Computed values

4H-SiC (space group P6₃mc) in which Al replaces 2.78% of the Si atoms (1.3×10²¹ cm⁻³), uncharged dopants in a regular array, each on a hexagonal site next to 4 carbon atoms, r2SCAN lattice as before doping, 3m symmetry at the dopant, SOC ignored by TASK on r2SCAN geometries (remark: the same calculation in HSE06 missed its lab check; another form is close in energy, and other methods may prefer it) => calculated ΔE_g (undoped host, same hole density, jellium background) 0.035 eV, optical effective mass for the same hole doping modelled by a uniform neutralising background instead of dopants 1.02 m0, unscreened plasma frequency ħω_p (undoped host, same hole density, compensating jellium) 1.35 eV
two-atom system of uncharged Rb and Tc in free space, classical trajectories on the repulsive branch of the lowest potential curve found, at the stated c.m. energy by scalar-relativistic MP2 (remark: not checked against measurements; less sure, as one determinant describes the pair poorly) => transport cross section at 100 eV 4.74 Å², transport cross section at 300 eV 3.04 Å², transport cross section at 1000 eV 1.66 Å², transport cross section at 3000 eV 0.862 Å²
cadmium-doped wurtzite ZnO (41.7% of cation sites), cell and ions relaxed to zero stress, single Zn₂₈Cd₂₀O₄₈ SQS cell by HSE06 on r2SCAN+rVV10 geometries (remark: this method missed its lab check) => calculated band gap (counting any defect levels) 1.7 eV
reactant complex of the gas-phase ligand exchange SiH3N(CH3)2 + Al(N(CH3)2)3 → SiH2(N(CH3)2)2 + AlH(N(CH3)2)2, total electron spin 0 by ωB97X-D3(BJ) => r_Al–H (bond formed during the reaction) 3.31 Å, MBO of the Al–H bond that forms in the reaction 0.04
Mo(PhEt)2 adsorbed on Mo(110) precovered with 4.6 CN per nm², 1.75 nm² cell, PhEt: ethylbenzene by rev-vdW-DF2 (remark: this method missed its lab check on clean surfaces) => adsorption energy ΔE_ads (exothermic negative) -1.80 eV, change in adsorbate binding energy from the clean surface (positive = weakened, negative = strengthened) 0.40 eV
gas-phase reaction BMe2(OtBu) → BMe2 + OtBu by a collision-limit estimate on r2SCAN-D4//PBE0-D3(BJ) (remark: not checked against measurements) => log₁₀ of the upper-bound high-pressure-limit rate coefficient in s⁻¹ at 200 °C -38.0, log₁₀ of the upper-bound high-pressure-limit rate coefficient in s⁻¹ at 300 °C -27.9, log₁₀ of the upper-bound high-pressure-limit rate coefficient in s⁻¹ at 400 °C -20.8
polar orthorhombic (Pca21) HfO2 with Si on 6.25% of the cation sites, with the dopants filling adjacent cation planes in turn, normal to the polar phase's b axis, stress-free, Hf30Si2O64 cell, uniform polarization reversal with the polar and spacer layers swapping roles by DFT-PBEsol (remark: the same calculation in r2SCAN+rVV10 missed its lab check; real films switch at far lower fields) => intrinsic E_c from the steepest slope of the path (forward) 5.1 MV/cm, E_c,int from the path's maximum slope, backward direction 7.4 MV/cm
HF-assisted hydrolysis of the Si–Ge bond in the SiGe cluster model Si(GeH₃)(OH)₂-GeH₃ in aqueous solution, 3 extra explicit H2O, [etchant] = 1 M, direct route, no adduct by LC-ωPBE-D3(BJ)/SMD//B3LYP-D4 (remark: this method missed its lab check) => Gibbs free energy of association of the separated reactants into the reactant complex at 25 °C 24.2 kJ/mol, ΔG_TS1 vs. isolated reactants (Si-O forms, Si-Ge breaks, H transfer, 25 °C) 100.0 kJ/mol, Gibbs free energy of the intermediate (bond cleaved, new group on the central atom) relative to the separated reactants at 25 °C 90.9 kJ/mol, relative free energy of the product complex (PC) at 25 °C, with the sum of the isolated reactants set to zero -64.7 kJ/mol
polar orthorhombic (Pca21) ZrO2 with Ti on 6.25% of the cation sites, clamped to the polar phase's (111) plane at +3% biaxial strain, in its own lowest orientation, one quasi-random Zr30Ti2O64 cell by HSE06 on r2SCAN+rVV10 geometries (remark: not checked against measurements; the polar phase is strongly distorted; the best-oriented polar phase is strongly distorted) => ΔE_HOMO relative to the polar Pca2_1 film, aligned at the anions 0.00 eV, CBM relative to the polar Pca21 film's CBM, anion-aligned 0.00 eV
monoclinic (P21/c) Hf₀.₅Zr₀.₅O₂ with Al on 12.5% and Ge on 6.25% of cation sites and compensating vacancies on 3.12% of O sites, cell and ions relaxed to zero stress, single Hf₁₃Zr₁₃Al₄Ge₂O₆₂ SQS cell by r2SCAN+rVV10 => β angle 98.8 °, volume per cation 33.78 Å³
zinc-blende silicon carbide, Al_C defect, q = +1, S = 2/2, without phonon–carrier scattering, n_def = 1×10²⁰ cm⁻³ by HSE06 (partly with r2SCAN force constants) + T-matrix and Boltzmann transport (remark: the same calculation in r2SCAN missed its lab check on dopants that give free carriers; the defect's scattering is probably a little low; leaves out scattering by the defect's spin or reorientation; rough, as its electronic state depends on the k-points) => average phonon-defect scattering rate at 2 THz 0.80 ns⁻¹, average phonon-defect scattering rate at 3 THz 5.6 ns⁻¹, average phonon-defect scattering rate at 4 THz 43 ns⁻¹, average phonon-defect scattering rate at 6 THz 330 ns⁻¹, average phonon-defect scattering rate at 8 THz 240 ns⁻¹, average phonon-defect scattering rate at 12 THz 150 ns⁻¹
missing oxygen atom in amorphous In-Zn oxide with an In-to-Zn atomic ratio of 2:1, Δμ = 0 relative to ½O₂, E_F = CBM, sample 5 with 168 atoms by DD-PBE0 (remark: a learned potential made the glass; not checked against measurements; corrected for the glass's own relaxation) => E_f + E_m (lowest formation energy, long-range migration barrier), q = +2 2.85 eV
HCl* → Cl* + H* on CO-precovered Rh(111) (7.9 CO/nm²), A = 1.01 nm² by r2SCAN+rVV10//rev-vdW-DF2 (remark: the same calculation in rev-vdW-DF2 missed its lab check on clean surfaces' barriers; the slab's lower magnetic state isn't used; the clean surface's value is doubtful) => ΔΔE_TS (covered − clean, each vs. gas phase) 0.15 eV
Mn substituting for Si at the Σ11 (113)[1-10] symmetric tilt grain boundary in fluorite CoSi2, substituting on the most open Si site, one solute atom per 0.94 nm² by DFT-r2SCAN (remark: not checked against measurements) => ΔE_seg from a substitutional site in bulk CoSi₂ (negative = attractive) -0.53 eV
amorphous In-Ga-Zn oxide (In:Ga:Zn = 3:1:2), O atom (bonded to 1 In, 1 Ga and 2 Zn; 3.82 Å from the defect) at interstitial H (charge +1; as a hydroxyl; nearest metals In at 2.5 Å, Zn at 2.5 Å, Zn at 2.5 Å, Ga at 2.7 Å and Ga at 3.0 Å) by DFT-r2SCAN (remark: such values missed their lab check; a learned potential made the glass) => ¹⁷O C_Q 2.82 MHz, electric-field-gradient (EFG) asymmetry η 0.65
zircon-type hafnium orthosilicate, v_Si defect, spin magnetic moments of 1 and 0 μB in charge states -3 and -4, respectively, metastable in charge state -4 by HISS (remark: one charge is never the lowest (negative U); from an extrapolated curve; such barriers missed their lab check, and real ones can be far lower) => classical activation energy for hole capture at charge -4, from the CC diagram 0.70 eV
amorphous In-Ga-Zn-O (In:Ga:Zn = 1:1:4), random atom, pristine by r2SCAN ΔSCF (remark: not checked against measurements; a learned potential made the glass) => Ga 2p BE shift vs. the defect-free film's Ga mean (average of 8 sites) 0.04 eV, XPS binding-energy shift of Ga 2p from the gallium average in the defect-free film (lowest value among 8 sites) -0.23 eV, Ga 2p core-level binding energy shift relative to the Ga average in the defect-free film (maximum over 8 sites) 0.45 eV, 1σ spread of the Ga 2p core-level binding-energy shift over 8 sites 0.22 eV, In 3d BE shift vs. the defect-free film's In mean (average of 8 sites) -0.01 eV, XPS binding-energy shift of In 3d from the indium average in the defect-free film (lowest value among 8 sites) -0.31 eV
gallium(III) phosphide, (v_P + v_Ga) complex, charge +2, spin 1, about Cs symmetry, nucleus: P with 3 Ga at 2.35 to 2.36 Å, 3.67 Å from the atom with the most spin, mean of 2 alike by DFT-HSE06 (remark: the isotropic part lacks core polarization) => ³¹P A-tensor principal component of least magnitude 181 MHz, intermediate-magnitude principal value of the ³¹P hyperfine tensor 183 MHz, ³¹P principal hyperfine coupling constant (largest in magnitude) 392 MHz
OH-terminated amorphous Al₂O₃ (7.2 OH nm⁻²), butyl(dimethylamino)dimethylsilane adsorbed, surface cell area 2.22 nm², p = 10 Pa by transition-state theory on r2SCAN+rVV10 (remark: not checked against measurements; one patch of a glass that a learned potential made; the slab has a lower form) => base-10 logarithm of the equilibrium fractional coverage of the intact adsorbate at 250 °C, without reactions -4.6
gas-phase dissociation BBr3(SMe2)⁺ (in loosely held pieces) → BBr2(SMe2) + Br⁺ by ωB97M-V//ωB97X-D3(BJ) (remark: not checked against measurements; DFT may falsely share the charge between the ion's pieces) => dissociation energy at 0 K 6.71 eV
monoclinic gallium(III) oxide, Sb_Ga defect, Ga site (6 × O, 1.94–2.07 Å), q = 0 by DFT-r2SCAN (remark: such values missed their lab check) => oxygen 1s initial-state core-level shift (CLS) in binding energy with respect to the pristine crystal, for the one atom with the lower value among 2 inequivalent types 2.1 Å from the center of the defect -0.24 eV, average initial-state O 1s core-level shift (CLS, binding-energy scale) from pristine bulk for 2 atoms in the shell 2.1 Å from the defect center, higher in value of the shell's 2 environments 0.23 eV, initial-state O 1s core-level shift ΔE_B with respect to the perfect crystal for the atom at 2.2 Å from the defect centre -0.03 eV, O 1s ΔBE (initial state, defective minus perfect crystal, 2-atom average at 2.4 Å from the defect center) -0.19 eV, O 1s ΔBE (initial state, defective minus perfect crystal, 2-atom average at 3.3 Å from the defect center) 0.23 eV
amorphous In-Ga-Zn-O (In:Ga:Zn = 1:3:6), O atom (bonded to 2 Ga and 1 Zn; 3.09 Å from the defect) at an O vacancy holding two H (charge 0; as two H on metals; the missing O was bonded to 1 Ga and 3 Zn; nearest metals Zn at 2.0 Å, Zn at 2.1 Å, Ga at 2.6 Å, Zn at 2.8 Å and Zn at 3.3 Å) by HSE06 on r2SCAN geometries (remark: such values missed their lab check; a learned potential made the glass) => ¹⁷O C_Q 5.07 MHz
clean GaN(10-10), strained by +3.0% in its plane, neutral O atom on N's site, 1.40 nm² cell by HSE06-D3(BJ)//r2SCAN+rVV10 (remark: r2SCAN+rVV10 missed its lab check; includes a rearrangement of the surface; its electronic state is in doubt; may include the trapping of the dopant's carrier) => energy change on moving the atom from the sixth to the fourth layer -0.12 eV
SiBrCl* dissociation to SiBr* and Cl* on C54-phase TiSi₂(131) with mixed Si/Ti termination (indexed with a < b < c) by RPBE//rev-vdW-DF2 (remark: not checked against measurements) => reaction energy for separately adsorbed reactants and products 0.23 eV
Si(100)-(2×1), with one H on each dimer atom, reaction Si-H* + SiMe3(NMe2) → Si-SiMe3* + HNMe2 (ligand exchange on a hydrogen-ended surface), 1.18 nm² cell by r2SCAN+rVV10 => ZPE correction to the activation barrier, relative to the adsorbed state 0.10 eV, ZPE correction to the transition state energy, referenced to the separated reactants 0.11 eV, zero-point correction to E_ads before reaction 0.00 eV, ZPE(separated products) − ZPE(separated reactants) 0.12 eV
Ru(C2H5)Cp adsorbed on Ru(10-11) by r2SCAN+rVV10//rev-vdW-DF2 (remark: the same calculation in rev-vdW-DF2 missed its lab check) => reaction energy of formation from solid ruthenium, gaseous CH₄ and gaseous H₂ 5.73 eV
InGaZnO₄ (amorphous, low density, 5.24 g/cm³), O atom (bonded to 1 In, 1 Ga and 1 Zn; 2.63 Å from the defect) at interstitial H (charge +1; as a hydroxyl; nearest metals Ga at 2.4 Å, Zn at 2.5 Å, In at 2.9 Å, Zn at 2.9 Å and Zn at 3.0 Å) by LAK on r2SCAN geometries (remark: such values missed their lab check; a learned potential made the glass; includes a lasting rearrangement of the glass; the sign means little, as η is near 1) => ¹⁷O C_Q -4.81 MHz
Ge–H bond-breaking reaction between NH₃ and the GeH(GeH₃)₂–H cluster model of Ge in water, 3 added explicit waters, c(etchant) = 1 mol/L, direct no-adduct path instead of the lowest path located by r2SCAN-D4/SMD//B3LYP-D4 (remark: this method missed its lab check; ωB97M-V's barriers for Ge and SiGe are far above those from measured etch rates) => free energy of activation ΔG_act (25 °C, max. rise from reactants or any prior minimum) 159.7 kJ/mol
α-quartz SiO2 (P3221), Al on Si's site next to Ge on Si's site, charge -1, C1 symmetry, local vibrational mode: the only one, mostly of atoms other than the defect's Al, in a phonon gap by DFT-r2SCAN => modal KE fraction (O neighbour, 1.74 Å from defect Al) 0.77, kinetic energy fraction of the mode localized on a Ge atom near the defect 0.08, fraction of the mode's kinetic energy localized on the defect's Al atom 0.06
Nb at the Mo(110)/TiN(111) coincidence interface with Ti-terminated TiN, 1 solute per 0.98 nm², 14:13 surface unit cell match, twist angle 0.8°, TiN strain 0.2% and -2.7% by DFT-r2SCAN (remark: not checked against measurements; an idealized interface, with no sites tried inside the TiN) => solute segregation energy to the free TiN fracture surface relative to a substitutional site in bulk Mo (negative if bound) 1.69 eV
Si substituting for Al at the Σ5 (310)[001] symmetric tilt grain boundary in L1_2-Al₃Sc, energetically preferred site, 1.06 nm² of boundary area per solute atom by DFT-r2SCAN => shortest Si-Al distance from the solute 2.49 Å, shortest Si-Sc distance from the solute 2.81 Å, Voronoi cell volume of the Si solute 16.2 Å³
CH₃CH₂CH₂(ads) → CH₃CH₂CH(ads) + H(ads) on CoSi(100) with mixed Co/Si termination by RPBE//rev-vdW-DF2 => E_a from the adsorbed reactant 0.60 eV